{"formula": "a shorted capacitor of wurtzite Al0.67Sc0.33N (0001) between Pt(111) electrodes", "case": "8 cation planes thick, ordered alloy with zigzag chains of the rarer cation, fcc Pt strained to fit the film, abrupt single-domain model", "xc": "TASK on r2SCAN+rVV10 geometries", "remark": "the same calculation in r2SCAN+rVV10 missed its lab check; includes any change in the interface's bonding", "change in the electron barrier on polarization switching (pointing away from the electrode minus toward it) [eV]": -0.37}
{"formula": "one W atom on free-standing monolayer 1H-WSe2 with a vacancy of one W and three of its Se neighbours (cut from the upper face)", "xc": "RPBE on r2SCAN+rVV10 geometries", "remark": "not checked against measurements; leaving the opening costs more", "barrier to pass through the sheet from its deepest site [eV]": 1.57}
{"formula": "monoclinic (P21/c) Hf0.5Zr0.5O2", "case": "clamped to the polar phase's (001) plane at +1% biaxial strain, in its own lowest orientation, one quasi-random Hf16Zr16O64 cell", "xc": "r2SCAN+rVV10", "effective coordination number of Hf": 6.8, "mean bond length of Hf [Å]": 2.136, "effective coordination number of Zr": 6.8, "mean bond length of Zr [Å]": 2.148, "effective coordination number of O": 3.5, "mean bond length of O [Å]": 2.142}
{"formula": "amorphous 2:2:1 indium-gallium-zinc oxide", "case": "O atom (bonded to 3 Ga and 1 Zn; 3.76 Å from the defect) at interstitial H (charge -1; as H on metal; nearest metals In at 1.9 Å, In at 2.0 Å, Ga at 2.8 Å, Ga at 3.0 Å and In at 3.3 Å)", "xc": "r2SCAN meta-GGA", "remark": "not checked against measurements; a learned potential made the glass; usually not the lowest form at this charge; without the cell's charged background, about 0.2 eV higher per unit of positive charge; with the core hole its sign may differ", "initial-state O 1s binding-energy shift (relative to its element's mean in the defect-free film) [eV]": 0.81, "initial-state O 1s binding-energy shift (relative to the same atom without the defect) [eV]": 0.10}
{"formula": "m-ZrO2 (-111) slab in vacuum (P21/c, 5 cation layers)", "case": "with 5 H2O taken up on each face per 44 Å² cell", "xc": "r2SCAN+rVV10", "remark": "not checked against measurements", "mean bond length of OH bound to 2 cations (at the surface) [Å]": 2.23, "mean Bader charge of OH bound to 2 cations (at the surface) [e]": -0.70, "mean Bader charge of H2O bound to no cations (at the surface) [e]": 0.00, "mean bond length of H2O bound to 1 cation (at the surface) [Å]": 2.33, "mean Bader charge of H2O bound to 1 cation (at the surface) [e]": -0.01}
{"formula": "beta-Ga2O3", "sg": "C2/m", "case": "vacancy of Ga next to interstitial H, in its lowest form at each charge", "xc": "r2SCAN meta-GGA", "remark": "not checked against measurements", "relaxation volume (charge -2, Fermi level at the valence band top) [Å³]": -0.2, "relaxation volume (charge -2, Fermi level at the conduction band bottom) [Å³]": -14.6, "slope of the formation energy with tensile biaxial strain in the (001) plane (charge -2, Fermi level at the valence band top) [meV/%]": 148, "slope of the formation energy with tensile strain under uniaxial stress along [100] (charge -2, Fermi level at the valence band top) [meV/%]": -58}
{"formula": "pristine GaN (10-10) facet", "case": "surface N atom (bonded to H and 3 Ga; level with the adsorbate-free surface's top heavy atom) beside reacted HBr (split into Br (on Ga) and H (on N)), coverage 1.01 per nm²", "xc": "r2SCAN+rVV10", "remark": "other products may be lower", "bond length N-H [Å]": 1.02, "shortest bond length N-Ga [Å]": 1.93, "longest bond length N-Ga [Å]": 1.95}
{"formula": "H-loss step CH3CC* → CH2CC* + H* on the ScSi(010) slab (Sc/Si-terminated, bulk cell edges c < a < b)", "xc": "RPBE//rev-vdW-DF2", "activation barrier from the adsorbed reactant [eV]": 0.98}
{"formula": "subsurface interstitial O under the Si-terminated TaSi2(10-12) surface", "case": "the most weakly bound atom of an adsorbed layer of 4.9 O atoms/nm² (5 per cell), with the others left on the surface, most stable site 2.15 to 4.3 Å deep", "xc": "rev-vdW-DF2", "vibrational frequency of O in the fixed host (lowest of three modes) [cm⁻¹]": 283, "vibrational frequency of O in the fixed host (middle of three modes) [cm⁻¹]": 457, "vibrational frequency of O in the fixed host (highest of three modes) [cm⁻¹]": 686}
{"formula": "pre-reactive complex for gas-phase ligand exchange between TaI5 and SiH3N(CH3)2 to give Ta(N(CH3)2)I4 and SiH3I", "case": "singlet", "xc": "PBE0-D3(BJ)//ωB97X-D3(BJ)", "remark": "not checked against measurements", "enthalpy at 298 K relative to the separated reactants [kJ/mol]": -51.4}
{"formula": "hcp-Ru STGB (11-21)[1-100] with S solute", "case": "one solute atom per 0.84 nm²", "xc": "DFT (PBEsol)", "remark": "only its sign in r2SCAN was checked against measurements", "Rice-Wang change in the work of separation per solute atom (negative if embrittling) (solute left where the cleavage finds it) [eV]": -2.44}
{"formula": "a free-standing (-101) film of 8 cation layers cut from monoclinic (P21/c) Hf0.5Zr0.5O2", "case": "Hf and Zr in alternate planes, with 5 H2O taken up on each face per 35 Å² cell", "xc": "one-shot HSE06 on r2SCAN+rVV10 orbitals and geometries", "remark": "not checked against measurements; some molecules are loosely bound and turn easily; sensitive to the arrangement of H", "change in ionisation energy from the bare film (from the bulk band edge, mean of both faces) [eV]": -0.43}
{"formula": "single gas-phase pair of neutral Ti and Os atoms", "case": "lowest electronic state found, spin-unrestricted", "xc": "scalar-relativistic r2SCAN", "expectation value of S² (0.3 Å apart)": 6.02, "expectation value of S² (0.35 Å apart)": 6.01, "expectation value of S² (0.4 Å apart)": 2.01, "expectation value of S² (0.45 Å apart)": 2.02, "expectation value of S² (0.5 Å apart)": 2.01, "expectation value of S² (0.6 Å apart)": 2.01}
{"formula": "initial complex formed between MoO2Cl2 and SiCl2 in the gas phase en route to the insertion product MoO2(SiCl3)Cl", "case": "singlet", "xc": "PBE0-D3(BJ)//ωB97X-D3(BJ)", "remark": "not checked against measurements", "enthalpy at 298 K relative to the separated reactants [kJ/mol]": -49.2}
{"formula": "TiN(111), with a full layer of O in the places of the next N, and H on one O in three", "case": "reaction OH* + AcOH → OAc* + H2O (AcOH = acetic acid), 0.93 nm² cell", "xc": "optB88-vdW//r2SCAN+rVV10", "remark": "r2SCAN+rVV10 missed its lab check on barriers; a lower path may exist; the saddle may be that of another motion", "activation barrier (from the adsorbed state) [eV]": 2.54, "transition-state energy (relative to the separated reactants) [eV]": 1.57}
{"formula": "ZrO2 (polar orthorhombic Pca2₁) doped with Ba on 3.12% of the cation sublattice and charge-balanced by vacancies on 1.56% of O sites", "case": "(111) film at +3% biaxial strain, one quasi-random Zr31BaO63 cell, uniform polarization reversal with the polar and spacer layers swapping roles", "xc": "r2SCAN+rVV10", "remark": "not checked against measurements", "energy of the reversed state relative to the start, with the dopants left in place [meV per formula unit]": 12.9, "spontaneous polarization (half the charge switched along c) [μC/cm²]": 39.6, "spontaneous polarization (normal to the film) [μC/cm²]": 22.2}